Simulation summary

| Crystal | Case | Functional | Remark | Quadrupole coupling C_Q of ⁷¹Ga [MHz] |
|---|---|---|---|---|
| reduced-density amorphous InGaZnO4 (ρ = 4.75 g cm⁻³) | Ga atom (bonded to 4 O; 3.64 Å from the defect) at an O vacancy holding one H (charge -1; as H on metal; the missing O was bonded to 2 In and 1 Zn; nearest metals In at 2.1 Å, In at 2.1 Å, Zn at 2.2 Å, Zn at 2.7 Å and Zn at 3.6 Å) | LAK on r²SCAN geometries | such values missed their lab check; a learned potential made the glass; metals trap two of the electrons, and in HSE06 such forms are almost never as stable as charge +1 | 16.1 |